Task: estimate the HSEsol result for a Be-for-Mn substitution in AlB2-type MnB2 (1 in every 8 substituted) (remark: doubtful).
Answer: N(E) within ~0.4 eV of EF 0.085 states/eV per atom, near-EF spin polarization -8.42 %, M_tot per cell 4.744 μB and maximum local spin moment 3.630 μB

Task: estimate the rev-vdW-DF2 result for CaYPt4Sn2 (P-6m2).
Answer: N(E) within ~0.4 eV of EF 0.489 states/eV per atom

Q: What does r2SCAN meta-GGA give for ScAl2 (Cmmm)?
A: The N(E) within ~0.4 eV of EF is 0.367 states/eV per atom.

Q: What does r2SCAN meta-GGA give for half-Heusler MgPdSb (F-43m)?
A: The N(E) within ~0.4 eV of EF is 0.384 states/eV per atom.

Q: What does r2SCAN meta-GGA give for AgCu3 (P4/mmm)?
A: The N(E) within ~0.4 eV of EF is 0.283 states/eV per atom.

Q: What does HSE06 hybrid DFT give for an Ag-for-Ta substitution in D022 TaAl3 (1 in every 9 substituted)?
A: The N(E) within ~0.4 eV of EF is 0.163 states/eV per atom.

Task: estimate the DFT (PBEsol) result for a Nb-for-In substitution in NaCl-type InSe (1 in every 16 substituted).
Answer: N(E) within ~0.4 eV of EF 0.411 states/eV per atom

Q: What does rev-vdW-DF2 give for Sr3PtSn3 (P-1)?
A: The N(E) within ~0.4 eV of EF is 0.443 states/eV per atom.

Task: estimate the SG4 result for an Ag-for-Ru substitution in MoRu4Al3 (I4/mmm) (1 in every 16 substituted).
Answer: N(E) within ~0.4 eV of EF 0.343 states/eV per atom

Task: estimate the r2SCAN+rVV10+SOC result for Nb2Mo3 (R-3m).
Answer: N(E) within ~0.4 eV of EF 0.542 states/eV per atom

Q: What does HSE06 hybrid DFT give for Pd substituting for W (site 2 of 2) in TiW2NbO8 (Pmm2) (1 in 4) (remark: doubtful: the average over energy may be far from the value at the Fermi level itself, and can even change the other way)?
A: The N(E) within ~0.4 eV of EF is 0.129 states/eV per atom.

Q: What does HSE06 hybrid DFT give for a neutral Mg-on-Ca antisite in CaMgAu2 (P4/mmm) (32-atom cell)?
A: The N(E) within ~0.4 eV of EF is 0.330 states/eV per atom.

Q: What does r2SCAN-L give for a Na-for-Cr substitution in A15 Cr3Si (1 in every 24 substituted) (remark: doubtful)?
A: The N(E) within ~0.4 eV of EF is 0.715 states/eV per atom, the near-EF spin polarization is 1.07 %, the M_tot per cell is 1.227 μB and the maximum local spin moment is 1.161 μB.

Q: What does PBEsol+D3(BJ) give for an Ag-for-Mg substitution (site 1 of 4) in Mg9In2Sn (P4/mmm) (1 in every 36 substituted)?
A: The N(E) within ~0.4 eV of EF is 0.397 states/eV per atom.

Task: estimate the DFT-LDA result for Sn4GeSi3 (R3m) (remark: doubtful: the average over energy may be far from the value at the Fermi level itself, and can even change the other way).
Answer: N(E) within ~0.4 eV of EF 0.160 states/eV per atom

Task: estimate the HSE12s result for Mg3RuZn8 (P3m1).
Answer: N(E) within ~0.4 eV of EF 0.205 states/eV per atom